Within TM, MgTi4O8 (I-4m2) (remark: doubtful: the average over energy may be far from the value at the Fermi level itself, and can even change the other way) is found to have a DOS within ~0.4 eV of EF of 0.364 states/eV per atom. Within LDA, monoclinic ordered Al3Te2.5Se1.5 (#6) is found to have a DOS within ~0.4 eV of EF of 0.195 states/eV per atom. Within rSCAN, tetragonal WPt8 (#139) is found to have a DOS within ~0.4 eV of EF of 0.820 states/eV per atom. A neutral Pd-on-As antisite defect in tetragonal La2PdZnAs2O2 (#115) (32 atoms per supercell) was studied in BEEF-vdW, where its DOS within ~0.4 eV of EF equals 0.380 states/eV per atom. Within PBEsol, Ba2Au4In3Sb (P-4m2) (remark: doubtful: it relaxed to a cell whose proportions differ from the given one's by over 8%) is found to have a DOS within ~0.4 eV of EF of 0.530 states/eV per atom. A neutral Zr-on-Al antisite in ZrGa2Al (I-4m2) (36-atom cell) was studied in HSE06, where its DOS within ~0.4 eV of EF equals 0.267 states/eV per atom. Within HISS, monoclinic Pd3Te3Se (#8) is found to have a DOS within ~0.4 eV of EF of 0.365 states/eV per atom and a mixing energy relative to Pd3Te4 and Pd3Se4 in the C2/m structure of 7.295 meV per atom. Within PBEsol, a Cu-on-Co substitution (next to 8 Co and 4 Nb) in tetragonal TaNbCo5Ni (#123) (1/20 substitution) is found to have a DOS within ~0.4 eV of EF of 0.870 states/eV per atom, a spin polarization ratio near the Fermi energy of -20.85 %, a net spin magnetisation per cell of 5.803 μB and a maximum local spin moment of 0.384 μB. Within PBEsol, a La-on-Y substitution (next to 3 S and 3 Se) in rhombohedral Y8CSe3S4 (#166) (1/16 substitution) is found to have a DOS within ~0.4 eV of EF of 0.346 states/eV per atom. A neutral Cu-on-Co antisite defect in rhombohedral CuCo3Ni2S8 (#160) (28 atoms per supercell) was studied in HSEsol, where its DOS within ~0.4 eV of EF equals 0.279 states/eV per atom. Within r²SCAN, As substituting for S in Cs2WSBr5 (I4mm) (1 in 4) (remark: doubtful: the average over energy may be far from the value at the Fermi level itself, and can even change the other way) is found to have a DOS within ~0.4 eV of EF of 0.305 states/eV per atom. Within r²SCAN-L, trigonal InAuCuBi (#156) is found to have a DOS within ~0.4 eV of EF of 0.375 states/eV per atom.